Simulation summary

- tetragonal AuI5Rb2 [I4mm, tetragonal]: r²SCAN+rVV10 shifted to the HSE06 gap refractive index at 589 nm 1.07
- monoclinic MgPaRb2S4 [P2/m, monoclinic]: r²SCAN+rVV10 net magnetic moment 0.12 μB per atom
- Mg2Ir5B2As [P4/mbm]: r²SCAN with spin–orbit coupling (remark: The undoped crystal's own electrons and holes change the coefficient by 10 μV/K or more up to 10²¹ per cm³ at 300 K, up to 10²¹ at 600 K and up to 10²¹ at 900 K, and the second set's often at heavier doping and lower temperature too. Those values, of which some even have their sign reversed, hang on the overlap, and on giving electrons and holes the same relaxation time. r2SCAN can close a real gap) undoped Seebeck coefficient (900 K) -5 μV/K
- monoclinic Ag2Ca8Ga [Cm, monoclinic]: r²SCAN field gradient Vzz (Ag) -6.20 ×10²¹ V/m², field gradient's asymmetry (Ag) 0.82, field gradient Vzz (Ga) 6.81 ×10²¹ V/m², field gradient's asymmetry (Ga) 0.10, quadrupole coupling size (Ga) 28.2 MHz, highest NQR line (Ga) 14.1 MHz
- CrNi15Zn4 [P4/mmm]: r²SCAN with spin–orbit coupling orbital moments (spins along c, Cr) 0.010 μB, orbital moments (spins along a, Cr) 0.002 μB
- rhombohedral AlLaO3 [R-3c, rhombohedral], complex formed by a substitutional nitrogen impurity at the oxygen site and a substitutional strontium impurity at the lanthanum site (N_O–Sr_La): HSE06 (remark: N_O–Sr_La(+5) may not be converged) metastable transition level above valence band (+5/+4) 0.55 eV, metastable transition level below conduction band (+5/+4) 4.91 eV
- Mg2Ni2AuZn5 [P4/mbm]: r²SCAN field gradient Vzz (Au) -3.40 ×10²¹ V/m², field gradient's asymmetry (Au) 0.00, quadrupole coupling size (Au) 44.9 MHz, highest NQR line (Au) 22.5 MHz
- monoclinic BaO3Te [P2_1/m, monoclinic], native barium interstitial (Ba_i), growth conditions most conducive to defect formation: r²SCAN with HSE06 band edges (remark: further charges may be stable) formation energy with Fermi level in mid gap 2.49 eV
- NbAs (001) on an AgSbF6 (100) substrate: r²SCAN+rVV10 (remark: this method failed a lab check: work of separation) work of separation 2.18 J/m²
- Mn2Pd9Sb [P4/mmm]: r²SCAN with spin–orbit coupling orbital moments (spins along c, Mn) 0.014 μB, orbital moments (spins along a, Mn) 0.014 μB
- Pt2CuAu [R-3m]: r²SCAN field gradient Vzz (Pt) -3.32 ×10²¹ V/m², field gradient's asymmetry (Pt) 0.00
- hexagonal Cl3Zr [P6_3/mcm, hexagonal]: MS2 formation energy -1.90 eV per atom [observed: Cl3Zr (phase not stated): formation enthalpy -179 kcal/mol (single crystal, 298.15 K)]
- monoclinic Hf2NiS4 [Cm, monoclinic]: HSE06 with spin–orbit coupling undoped conductivity over relaxation time (600 K) 0.0017 ×10¹⁸ per Ω m s, undoped conductivity over relaxation time (900 K) 0.054 ×10¹⁸ per Ω m s
- tetragonal CoFeGe2La [I-4m2, tetragonal]: r²SCAN with spin–orbit coupling magnetic anisotropy constant 0.98 MJ/m³, magnetic anisotropy energy 0.27 meV per magnetic atom
- Bi2Ge3Se6 [R3m], holes: r²SCAN with spin–orbit coupling (remark: The undoped crystal's own electrons and holes change the coefficient by 10 μV/K or more up to 10²⁰ per cm³ at 300 K, up to 10²¹ at 600 K and up to 10²¹ at 900 K, and the second set's often at heavier doping and lower temperature too. Those values, of which some even have their sign reversed, hang on the overlap, and on giving electrons and holes the same relaxation time. r2SCAN can close a real gap. HSE06 gives these bands no gap) Seebeck coefficient at 600 K (doping 1e+20 per cm³) -7 μV/K, Seebeck coefficient at 600 K (doping 1e+21 per cm³) 1 μV/K
- tetragonal Au6PdPt [P4/mmm, tetragonal]: r²SCAN field gradient Vzz (Pt) 0.12 ×10²¹ V/m², field gradient's asymmetry (Pt) 0.00
- trigonal AgNbO6Te [P-31c, trigonal]: HSE06 with spin–orbit coupling undoped Seebeck coefficient (a, 900 K) -951 μV/K, undoped Seebeck coefficient (c, 900 K) 999 μV/K
- monoclinic Ga6O14Sr5 [P2_1/c, monoclinic], substitutional cobalt impurity at the gallium site (Co_Ga), 4e site at (0.1, 0.73, 0.74), most favorable growth conditions for the defect: r²SCAN with HSE06 band edges formation energy with Fermi level at valence band top (charge 0) 0.53 eV
- alpha-Al2O3, substitutional hafnium impurity at the aluminum site (Hf_Al), growth conditions most conducive to defect formation: r²SCAN with HSE06 band edges formation energy with Fermi level in mid gap 1.20 eV
- monoclinic K3NpSc2Se6 [C2/m, monoclinic]: r²SCAN+rVV10 electrons per atom (filled shells, Se 4p) 4.9, band centre from the valence band top (filled shells, Se 4p) -2.85 eV
- Au6Zn8Sn [R-3]: r²SCAN field gradient Vzz (Au) -10.2 ×10²¹ V/m², field gradient's asymmetry (Au) 0.59, quadrupole coupling size (Au) 135 MHz, highest NQR line (Au) 71.2 MHz
- trigonal F6Hg3S2Si [P-3m1, trigonal], free holes: HSE06 with spin–orbit coupling highest power factor over relaxation time (300 K) 14 ×10¹⁰ W/(m K² s), highest power factor over relaxation time (600 K) 28 ×10¹⁰ W/(m K² s), highest power factor over relaxation time (900 K) 35 ×10¹⁰ W/(m K² s)
- cubic perovskite O3PbV: r²SCAN Curie temperature 328 K
- tetragonal Fe3PtTi4 [P4/mmm, tetragonal]: r²SCAN field gradient's asymmetry (Ti) 0.35, highest NQR line (Ti) 0.058 MHz, field gradient Vzz (Pt) 3.17 ×10²¹ V/m², field gradient's asymmetry (Pt) 0.00